* diamond cubic Si, Se_Si–Ga_Si center, charge 0, spin 1/2, about C3v symmetry, nucleus: Se with 3 Si at 2.49 Å and 1 Ga at 2.63 Å, part of the defect, 2.49 Å from the atom with the most spin: HSE06 hybrid DFT (remark: probably depends on the cell's size; the isotropic part lacks core polarization; in a test radical the isotropic part was over 25% off the all-electron value) selenium-77 isotropic hfcc 1311 MHz, anisotropic ⁷⁷Se hyperfine coupling constant b (A∥ = a + 2b) 15.1 MHz
* wurtzite AlN in P6₃mc, Se_N, charge 0, spin 1/2, about Cs symmetry, nucleus: Se with 4 Al at 2.28 to 2.36 Å, part of the defect, 2.36 Å from the atom with the most spin: r²SCAN on HSE06 geometries (remark: the isotropic part lacks core polarization; in a test radical the isotropic part was over 25% off the all-electron value) selenium-77 isotropic hfcc -5.10 MHz, anisotropic ⁷⁷Se hyperfine coupling constant b (A∥ = a + 2b) 0.26 MHz